r2SCAN+rVV10 gives the cross-layer V_S–Se_S complex in freestanding single-layer 2H-WS₂ (remark: a lower bound, as the guest's own compounds aren't counted; not checked against measurements) a defect formation energy in the neutral charge state, W-rich limit, elemental solid Se reference of 1.07 eV and a defect formation energy in the neutral charge state, S-rich limit, elemental solid Se reference of 3.62 eV.
rev-vdW-DF2 gives a pair of substitutional N atoms on adjacent top and bottom Se sites in freestanding monolayer 2H-MoSe₂ (remark: not checked against measurements) an E_f(q = 0), N₂ gas and solid Se references of 2.54 eV.